Calculated properties

Tricarbonyl(trimethylenemethane)ruthenium adsorbed on a full inhibitor layer of benzoic acid (bound by PhCOOH + OH* → C7H5O2* + H2O; 0.7 per nm²) on methylated amorphous SiO2 (a model of SiOCH), with 2.8 Si-CH3 and 1.4 OH per nm² (1.45 nm² cell) was studied in transition-state theory on HSE06-D3(BJ)//r2SCAN+rVV10 (remark: not checked against measurements; one patch of a glass that a learned potential made; the slab may have a lower form; with estimated vibrations), where its Arrhenius activation energy of molecular desorption at 250 °C equals 0.57 eV, its log10 k_des (k_des in s⁻¹) for desorption of the intact molecule at 150 °C equals 10.7, its log10 k_des (k_des in s⁻¹) for desorption of the intact molecule at 250 °C equals 12.1 and its log10 k_des (k_des in s⁻¹) for desorption of the intact molecule at 350 °C equals 12.9.
Within rev-vdW-DF2//r2SCAN+rVV10, the reaction C4H12NSi* + H2O → C4H13NOSi + H* at a full inhibitor layer of bis(dimethylamino)dimethylsilane (bound by SiMe2(NMe2)2 → SiC4H12N* + C2H6N*; 1.3 per nm²) on bare W(110) (1.48 nm² cell) (remark: r2SCAN+rVV10 missed its lab check on layers' densities and losses) is found to have a barrier height measured from the adsorbed state of 0.23 eV, a transition-state energy referenced to the reactants at infinite separation of 0.04 eV, a maximum barrier from a local minimum on the reaction path of 0.64 eV, a reaction energy from the separated reactants to the adsorbed products of -0.81 eV, a ΔE, separated reactants → separated products of 0.45 eV and a byproduct desorption energy, E_des of 1.26 eV.
Within DFT-r2SCAN, a Ga atom (bonded to 5 O; 3.64 Å from the defect) at an O vacancy (charge +2; the missing O was bonded to 2 In and 2 Zn; nearest metals Zn at 1.6 Å, Zn at 1.9 Å, In at 2.5 Å, In at 2.6 Å and Ga at 3.0 Å) in amorphous InGaZnO4 cooled from the melt at 270 K/ps (remark: such values missed their lab check; a learned potential made the glass; includes a lasting rearrangement of the glass) is found to have a ⁷¹Ga NMR quadrupolar coupling parameter C_Q of -14.8 MHz and a quadrupolar asymmetry of 0.89.
the (30-31) symmetric tilt boundary about the [1-210] axis in hexagonal close-packed Ru was studied in DFT-r2SCAN (remark: not checked against measurements; a lower structure may exist; may depend on the cell's size), where its ideal work of separation equals 4.86 J/m2.
A C atom (in C4H10AlO; bonded to 3 H and C; one of 2 alike) of reacted AlMe2(OiPr) (split into C4H10AlO (on Al and Ru) and CH3 (on Ru)) on RuAl(110) (clean surface) (adsorbed at an areal density of 1.00/nm²) was studied in r2SCAN on r2SCAN+rVV10 geometries (remark: other products may be lower), where its Bader effective charge of carbon in the ground state equals 0.04 e, its atoms-in-molecules (AIM) charge on C with the core vacancy present and its charge counted equals -1.12 e and its increase in the adsorbate's Bader electron population with the core hole (an overestimate of the charge transfer) equals 0.47.
Within DFT-r2SCAN, tetragonal P42/nmc HfO2 with Sr substituting 3.12% of the cation sites and charge-compensating vacancies on 1.56% of the O sites (film constrained in plane to the (111) net of the polar phase, biaxially strained by -3%, own lowest-energy orientation, alloy modeled by one Hf31SrO63 SQS) (remark: the same calculation in r2SCAN+rVV10 missed its lab check; the tetragonal cell is distorted, and is tetragonal only on average) is found to have a one third of the trace of the static dielectric tensor at fixed strain of 23.1, an out-of-plane static dielectric constant (constant strain, fourfold axis ~55° from the surface normal) of 19.6, a lowest principal static κ at fixed strain of 18.1, an intermediate principal static κ at fixed strain of 21.1 and a largest principal static dielectric constant at fixed strain of 30.0.
Within transition-state theory on HSE06-D3(BJ)//r2SCAN+rVV10, the etch step (*Si)2(*SiCl)Si• + SF4(g) → (*Si)2(*SiCl)SiF + SF3(g) (the dangling bond taking F from SF4) on Si(100)(2×1)-Cl, one Cl atop each dimer atom (1.18 nm² slab cell) (remark: this method missed its lab check on barriers; semilocal DFT tends to lower or remove radicals' barriers) is found to have a log10 of the reaction rate per free site (s⁻¹) from the gas at 1 Torr and 25 °C of 1.0, a log10 of the reaction rate per free site (s⁻¹) from the gas at 1 Torr and 250 °C of 1.5, a log10 of the reaction rate per free site (s⁻¹) from the gas at 1 Torr and 600 °C of 1.9, a base-10 logarithm of the forward rate constant in s⁻¹ at 25 °C, with the adsorbed state as the initial state of 10.1 and a base-10 logarithm of the forward rate constant in s⁻¹ at 250 °C, with the adsorbed state as the initial state of 11.7.
Within r2SCAN+rVV10, single Pt adatom on a free-standing pristine GaSe monolayer (at the highest point of the minimum-energy path through the sheet) is found to have a vertical distance from the sheet midplane of 1.47 Å, an electrons lost by Pt according to Bader charge analysis of -0.51 e, a Hirshfeld spin population of Pt, N↑ − N↓ of 0.00 μB, a total spin moment M_tot of 0 μB, a nearest-neighbour Pt–Ga distance of 2.42 Å and a nearest-neighbour Pt–Se distance of 2.52 Å.
gaseous SrS⁻ (doublet, anion of: strontium monosulfide) was studied in ωB97X-D3(BJ), where its r(Sr-S) equals 2.499 Å.
Y-doped polar orthorhombic Hf0.5Zr0.5O2 (Pca2₁) with Y on 6.25% of cation sites and charge-compensating vacancies on 1.56% of O sites (Hf15Zr15Y2O63 SQS (one configuration), (111) film, in-plane strain -3% biaxial, single domain, long axis labelled 1, polarization axis labelled 3 with its sense taken from the fluorite parent) was studied in DFT (LDA) (remark: not checked against measurements), where its C11 equals 429 GPa, its C22 equals 411 GPa, its C33 equals 385 GPa, its C23 equals 145 GPa, its C13 equals 179 GPa and its C12 equals 210 GPa.
Within DFT-r2SCAN, Ge (Fd-3m) (under uniaxial strain perpendicular to (110), in-plane lattice parameters fixed) is found to have an effective elastic modulus of the slowest sound wave at tensile strain ε = 21% of 11.3 GPa.
Co on the Ga site in zinc-blende GaAs (F-43m) (defect charge -1, spin moment 3 μ_B, concentration 1·10²⁰ cm⁻³, neglecting scattering by free electrons and holes) was studied in r2SCAN + T-matrix and Boltzmann transport (remark: this method missed its lab check on dopants that give free carriers; leaves out scattering by the defect's spin or reorientation; the change in the bonds probably reaches beyond the atoms calculated), where its LTC at 300 K with the defect modelled solely by its mass difference ΔM equals 42.0 W m⁻¹ K⁻¹.
Within DFT-PBEsol, MgO with the sodium chloride structure (coherent (001) epitaxy on VN, no misfit relaxation, film symmetry I4/mmm) (remark: not checked against measurements) is found to have a lowest zone-centre optical mode frequency (16-atom cell, LO–TO splitting neglected) of 267 cm⁻¹ and a max. optical phonon freq. at Γ (16-atom cell, no NAC) of 609 cm⁻¹.
the unimolecular gas-phase decomposition of SiCl2(OH2) to SiCl2 + H2O was studied in r2SCAN-D4//ωB97X-D3(BJ) (remark: not checked against measurements), where its bond dissociation energy D_0 equals 0.49 eV.
Within ωB97M-V//ωB97X-D3(BJ), the gas-phase dissociation CuCp(N2)⁺ → CuCp + N2⁺ (remark: not checked against measurements; a structure keeps a stray imaginary mode) is found to have an energy of dissociation at 0 K of 9.36 eV.
An O atom (bonded to 3 In and 1 Zn; 2.61 Å from the defect) at an O vacancy holding one H (charge -1; as H on metal; the missing O was bonded to 3 In and 1 Ga; nearest metals Ga at 1.6 Å, In at 2.2 Å, In at 2.4 Å, In at 2.5 Å and Ga at 3.4 Å) in amorphous indium gallium zinc oxide with an atomic ratio of In:Ga:Zn = 2:1:2 was studied in HSE06 on r2SCAN geometries (remark: such values missed their lab check; a learned potential made the glass; the structure isn't a minimum in HSE06; it may ionize in a larger cell; metals trap two of the electrons, and in HSE06 such forms are almost never as stable as charge +1), where its nuclear quadrupole coupling constant C_Q of ¹⁷O equals -1.57 MHz.